Computed values

A-type cerium(III) oxide ((11-20)-plane biaxial strain: -4.5%, cell clamped out of plane) was studied in hybrid DFT (HSE06), where its net magnetization equals 0.40 Bohr magnetons per atom.